First-principles data

RbPd(SO₄)₂ in P-1 | r²SCAN shifted to the HSE06 gap | refractive index for 589 nm light polarised parallel to the a-axis 0.51 | refractive index at 589 nm in a direction 29° from the b axis 1.58 | refractive index at 589 nm at 13° to the c axis 2.66
MgIn₂SnAs₄ (magnesium indium tin arsenide) in I-42m | r²SCAN+rVV10 shifted to the HSE06 gap | ordinary-ray index of refraction at a wavelength of 589 nm 3.79 | c-axis refractive index at 589 nm 3.85
SrCrO₄ (strontium chromium oxide) in P2₁/c | r²SCAN shifted to the HSE06 gap | refractive index at 589 nm for light polarized along b 2.06 | refractive index at 589 nm for light polarized at 20° to a 2.08 | refractive index at 589 nm at 60° to the c axis 2.15; vs lab value: refractive index 2.01
CaSn₂O₃ (calcium tin oxide) in Pnma | r²SCAN+rVV10 shifted to the HSE06 gap | refractive index for 589 nm light polarised parallel to the a-axis 2.70 | refractive index at 589 nm for light polarized along b 2.49 | c-axis refractive index at 589 nm 2.53
glaserite-type K₃NaMo₂O₈ in P-3m1 | r²SCAN shifted to the HSE06 gap | ordinary-ray index of refraction at a wavelength of 589 nm 1.79 | c-axis refractive index at 589 nm 1.83
Mg₄GeSi in R-3m | r²SCAN shifted to the HSE06 gap | ordinary-ray index of refraction at a wavelength of 589 nm 4.58 | c-axis refractive index at 589 nm 4.59
intermetallic SrMg₂Bi₂ in C2/m | r²SCAN shifted to the HSE06 gap+SOC | refractive index at 589 nm at 6° to the c axis 4.36 | refractive index at 589 nm for light polarized along b 4.16 | refractive index (589 nm, nearly ⊥ bc plane) 5.04
Sr₂PtAmO₆ (strontium platinum americium oxide) in P2₁/c | r²SCAN shifted to the HSE06 gap | refractive index at 589 nm approximately along c* 2.93 | refractive index at 589 nm for light polarized along b 3.38 | refractive index at 589 nm for light polarized at 4° to a 3.47
CaFe₂(SeO₃)₄ in P1 | r²SCAN+U shifted to the HSE06 gap | refractive index at 589 nm in a direction 26° from the b axis 1.93 | refractive index at 589 nm at 13° to the c axis 2.05 | refractive index at 589 nm for light polarized at 14° to a 2.10
C₁₀H₂₀ClNO₃ in Cc | r²SCAN+rVV10 shifted to the HSE06 gap | refractive index at 589 nm at 6° to the c axis 1.61 | refractive index (589 nm, nearly ⊥ bc plane) 1.62 | refractive index at 589 nm for light polarized along b 1.64
KLuCoO₃ (potassium lutetium cobalt oxide) in Cmcm | r²SCAN+U shifted to the HSE06 gap | refractive index for 589 nm light polarised parallel to the a-axis 1.90 | refractive index at 589 nm for light polarized along b 1.78 | c-axis refractive index at 589 nm 1.93
Rb₃CaSn₂Br₉ (rubidium calcium tin bromide) in P-3m1 | r²SCAN+rVV10 shifted to the HSE06 gap | ordinary-ray index of refraction at a wavelength of 589 nm 2.16 | c-axis refractive index at 589 nm 2.15
AlTe (aluminum telluride) in R-3m | r²SCAN+rVV10 shifted to the HSE06 gap | ordinary-ray index of refraction at a wavelength of 589 nm 3.06 | c-axis refractive index at 589 nm 2.95
K₅Ti₃F₁₄ (potassium titanium fluoride) in P4/mnc | r²SCAN+U shifted to the HSE06 gap | ordinary-ray index of refraction at a wavelength of 589 nm 1.49 | c-axis refractive index at 589 nm 1.47
Cs₂Li₃GaSe₄ (cesium lithium gallium selenide) in Ibam | r²SCAN+rVV10 shifted to the HSE06 gap | refractive index for 589 nm light polarised parallel to the a-axis 2.20 | refractive index at 589 nm for light polarized along b 2.21 | c-axis refractive index at 589 nm 2.19
rhombohedral NdAl₃(BO₃)₄ | r²SCAN shifted to the HSE06 gap | ordinary-ray index of refraction at a wavelength of 589 nm 1.76 | c-axis refractive index at 589 nm 1.70; vs lab value: refractive index 1.79 (huntite, in the basal plane), refractive index 1.72 (huntite, along c)
RaPb₂P₂ (radium lead phosphide) in R-3m | r²SCAN+rVV10 shifted to the HSE06 gap | ordinary-ray index of refraction at a wavelength of 589 nm 4.77 | c-axis refractive index at 589 nm 3.74
BaCoCl4 in I41/amd | r²SCAN+U+rVV10 shifted to the HSE06 gap | ordinary-ray index of refraction at a wavelength of 589 nm 1.67 | c-axis refractive index at 589 nm 1.71
Ti₂SnO₆ (titanium tin oxide) in P-31m | r²SCAN shifted to the HSE06 gap | ordinary-ray index of refraction at a wavelength of 589 nm 2.40 | c-axis refractive index at 589 nm 2.24
NaBiSn₂Br₈ (sodium bismuth tin bromide) in P2/m | r²SCAN+rVV10 shifted to the HSE06 gap | refractive index at 589 nm for light polarized along b 2.40 | refractive index at 589 nm for light polarized at 30° to a 2.49 | refractive index at 589 nm at 31° to the c axis 2.54
Zn4As2Se in Cmcm | r²SCAN shifted to the HSE06 gap | refractive index for 589 nm light polarised parallel to the a-axis 3.78 | refractive index at 589 nm for light polarized along b 4.23 | c-axis refractive index at 589 nm 4.18
Cs₂MgCl₄ (cesium magnesium chloride) in Pnma | r²SCAN+rVV10 shifted to the HSE06 gap | refractive index for 589 nm light polarised parallel to the a-axis 1.64 | refractive index at 589 nm for light polarized along b 1.62 | c-axis refractive index at 589 nm 1.62
orthorhombic SrCeO₃ | r²SCAN shifted to the HSE06 gap | refractive index for 589 nm light polarised parallel to the a-axis 2.09 | refractive index at 589 nm for light polarized along b 2.07 | c-axis refractive index at 589 nm 2.09
C₅H₃ClCuNS in P2₁/c | r²SCAN+rVV10 shifted to the HSE06 gap | refractive index at 589 nm at 5° to the c axis 2.01 | refractive index at 589 nm for light polarized along b 2.54 | refractive index (589 nm, nearly ⊥ bc plane) 2.80